Simulation summary

Task: estimate the LAK with a full core hole on r²SCAN geometries result for an O atom (neighbours Ga at 1.80 Å (which has 4 O), Ga at 1.92 Å (5 O), In at 2.05 Å (6 O); 3.41 Å from the defect) at an O vacancy (charge +2; the missing O was bonded to 2 Ga and 1 Zn; nearest metals Ga at 2.3 Å, Zn at 2.6 Å, Ga at 3.0 Å, Ga at 3.4 Å and Zn at 3.4 Å) in InGaZnO4 in the amorphous phase (1 eV broadening, energy scale calibrated to ZnO's measured peak) (remark: such values missed their lab check; a learned potential made the glass).
Answer: X-ray absorption onset E_onset at the O K edge (0.25 Mb criterion) 532.34 eV, intensity-weighted mean energy of the O K-edge absorption (528–548 eV) 539.00 eV, 1st peak energy in O K-XANES (of 2 peaks) 534.7 eV and O K-edge absorption peak energy (2nd of 2 peaks) 539.3 eV